First-principles data

crystal	symmetry	theory	result
orthorhombic Dy2BaSe4	Pnma, #62	r2SCAN+rVV10	V/N 28.5 Å3/atom
NaZnPuO5	C2/c	r2SCAN shifted to the HSE06 gap	static refractive index n(0) 2.19; ε_inf 4.81; RI at 589 nm 2.35; static electronic birefringence 0.027; birefringence (λ = 589 nm) 0.088; Abbe no. 8.3
Sr3Y(BO3)3	R-3	r²SCAN	K0 60 GPa
C11H14O4	P21	r2SCAN + spin-orbit coupling	valence-band spin splitting 0.00 meV; spin-splitting energy ΔE (CB) 0.00 meV